CCSD(T) with measured sublimation enthalpies and rev-vdW-DF2's formation energy of the solid run on the reaction Ni(Me-amd)2(g) + 3 Al(CH3)3(g) → NiAl(s) + 2 Al(Me-amd)(CH3)2(g) + 5 CH3(g), Me-amd: N,N'-dimethylacetamidinate finished: ΔH_298K for the reaction = 3.41 eV